## 5-atom palladium nucleus on the clean RuAl(110) surface, most stable structure that is 3D or stands on the surface
DFT (PBEsol) results
shortest Pd-Pd distance in the cluster: 2.65 Å
nearest-neighbour distance to surface Al: 2.43 Å
net Bader charge of the cluster: -1.70 e
cluster net spin magnetic moment from Hirshfeld analysis: 0.0 Bohr magnetons
cluster adhesion energy referenced to the unrelaxed gas-phase cluster in its supported shape (positive means bound): 11.25 eV

## SiMe3(OMe) adsorbed on Si(111), with one H on each top Si atom, molecular adsorbate, areal density 0.87 nm⁻²
rev-vdW-DF2//r²SCAN+rVV10 results
remark: not checked against measurements
adsorption energy E<sub>ads</sub> (negative = exothermic): -0.32 eV

## TiH<sub>2</sub>I<sub>2</sub> + H<sub>2</sub> → TiH<sub>3</sub>I + HI (gas-phase protonolysis)
r²SCAN-D4//ωB97X-D3(BJ) results
remark: the same calculation in ωB97M-V missed its lab check on transition metals' reaction enthalpies
ΔH of reaction at 298 K: 197.3 kJ/mol

## non-crystalline In-Zn oxide of metal composition In:Zn = 2:1, In atom (with a share of the trapped electrons; neighbours O at 2.15, 2.15, 2.19 and 2.59 Å; nearest metal In at 2.78 Å; 3.63 Å from the defect) at interstitial H (charge -1; as a hydroxyl; nearest metals Zn at 2.4 Å, In at 2.5 Å, Zn at 2.8 Å, Zn at 2.8 Å and Zn at 2.9 Å)
DFT (r2SCAN) results
remark: not checked against measurements; a learned potential made the glass; it may ionize in a larger cell; metals trap two of the electrons, and in HSE06 such forms are almost never as stable as charge +1; includes a lasting rearrangement of the glass; without the cell's charged background, about 0.2 eV higher per unit of positive charge; with the core hole its sign may differ
initial-state contribution to the In 1s binding energy shift from the average over In atoms in the defect-free film: 0.41 eV
initial-state chemical shift of the In 1s XPS binding energy from the same atom's defect-free value: 0.36 eV

## reaction Co(iPr-dad)2* → Co(CH3CH(CH3)NCHCNCH(CH3)CH3)(iPr-dad)* + H* on Si-terminated CoSi2(111) precovered with 6.1 H per nm², 1.49 nm² cell, iPr-dad: 1,4-diisopropyl-1,4-diazabutadiene
optB88-vdW//rev-vdW-DF2 results
remark: the same calculation in rev-vdW-DF2 missed its lab check on clean surfaces' barriers; any barrier to entering the layer is left out
E<sub>TS</sub> − E(gas-phase reactant): -0.33 eV

## pristine (10-10) face of GaN, ordered monolayer of the sulfonic acid C4H10O3S (R-SO3H → RSO3* + H*, R = butyl, H* on a surface anion), coverage 3.04 molecules nm⁻², 1 per surface cell
BEEF-vdW on rev-vdW-DF2 geometries results
remark: not checked against measurements
SAM formation energy per molecule vs the unfunctionalized surface and gas-phase precursor (negative if exothermic): -3.79 eV

## calcium and niobium co-doped HfO<sub>2</sub>, antipolar orthorhombic phase (Pbca), at 6.25% and 12.5% of cation sites, respectively, zero stress, one Hf<sub>26</sub>Nb<sub>4</sub>Ca<sub>2</sub>O<sub>64</sub> special quasirandom structure (SQS)
DFT (r2SCAN) results
remark: not checked against measurements
shortest edge length of the pseudo-cubic unit cell: 5.005 Å
intermediate pseudocubic lattice parameter: 5.071 Å
length of the longest pseudocubic cell edge: 5.232 Å

## α-cristobalite SiO<sub>2</sub>(101) surface with 4.9 single silanol groups per nm², band of the symmetric C-H stretch of CH3 bonded to N (2 modes per cell) at the reacting site after the step O-SiMe3* + Sn(NMe2)4 → O-Sn(NMe2)3* + SiMe3(NMe2) (earlier: SiMe3(NMe2) binds at O-H and loses NMe2 as HNMe2), A<sub>cell</sub> = 1.6 nm²
r²SCAN+rVV10 results
remark: not checked against measurements; the product may have lower forms
infrared intensity per cell for polarization perpendicular to the surface: 3.9 km/mol

## amorphous Al2O3 between W(110) electrodes with 6.2 more O per nm², O atom (bonded to 2 Al at 1.84 to 1.88 Å and 2 W at 2.14 to 2.23 Å; 2.8 Å from the defect's centre; 1.7 Å into the amorphous Al2O3 from the electrode's outer plane) at H on O's site (1.5 Å into the amorphous Al2O3 from the electrode's outer plane) in a stack
LAK ΔSCF on r²SCAN geometries results
remark: atoms' shifts narrowly missed their lab check; one small model of the interface; the stack has a lower, rebuilt form; includes a wider rearrangement of the stack; atoms move off their sites; the oxide's binding energies are probably too high
O 1s core-electron binding energy (CEBE) from the Fermi level, with one-line calibration to experiment: 531.42 eV

## wurtzite aluminum nitride, substitutional molybdenum on the aluminum site (MoAl), charge -1, spin 2, about C1 symmetry, nucleus: N with 3 Al at 1.86 Å and 1 Mo at 2.12 Å, 2.12 Å from the atom with the most spin
hybrid DFT (HSE06) results
a<sub>iso</sub>(¹⁴N): -1.67 MHz
dipolar hyperfine coupling T of ¹⁴N (A∥ = A<sub>iso</sub> + 2T): -0.77 MHz
quadrupolar coupling constant C<sub>Q</sub> for nitrogen-14: 0.63 MHz
EFG asymmetry parameter η: 0.12
site spin magnetisation (Voronoi-cell integration): 0.123 electrons
N<sub>s</sub>↑ − N<sub>s</sub>↓ in the atom's PAW sphere: -0.002 electrons

## a shorted capacitor of wurtzite Al0.86Sc0.14N (0001) between Ti(0001) electrodes, 8 cation planes thick, ordered alloy with zigzag chains of the rarer cation, hcp Ti strained to fit the film, single domain
PBEsol with a finer k-mesh on r²SCAN+rVV10 geometries results
remark: the same calculation in r2SCAN+rVV10 missed its lab check; an interface reacted; includes any change in the interface's bonding
electron barrier change ΔΦ<sub>n</sub> upon polarization switching (away from the electrode minus toward it): -1.00 eV

## 4H-silicon carbide [P6<sub>3</sub>mc], complex formed by substitutional vanadium on the silicon site and substitutional chlorine on the carbon site, 4H polytype, charge +2, spin 1, on the quasi-cubic site of C and the quasi-cubic site of Si, about C3v symmetry, nucleus: Si with 4 C at 1.85 to 1.93 Å, 2.68 Å from the atom with the most spin, mean of 3 alike
hybrid DFT (HSE06) results
remark: the isotropic part lacks core polarization
isotropic ²⁹Si hyperfine parameter A<sub>iso</sub>: -16.7 MHz
²⁹Si anisotropic hyperfine parameter b (with A∥ = a + 2b): -0.79 MHz